DFT results

| crystal | system | method | remark | result |
|---|---|---|---|---|
| regular-density glassy SiO2 (structure created by bond switching) | one Ar atom, static structure, most stable location in one simulation box, center-to-nearest-atom distance in undisturbed glass: 3.22 Å, shortest contact: Ar···O 3.24 Å | r2SCAN+rVV10 | the glass is a bond-switching model | highest harmonic frequency of the guest (host atoms fixed) 90 1/cm; 2nd highest harmonic frequency of the guest (host atoms fixed) 40 1/cm; 3rd highest harmonic normal-mode frequency of the gas species with the glass network fixed 30 1/cm |
| porous low-k organosilicate glass (SiCOH) with two methyl groups per three Si atoms (simulated as Si27C18O45H54) | one He atom, at the transition state in the bottleneck of one simulation cell, centered 2.95 Å from the nearest atom of the unperturbed glass, shortest contact He···H 2.96 Å | r2SCAN+rVV10 | the glass is a bond-switching model | highest harmonic frequency of the guest (host atoms fixed) 70 1/cm |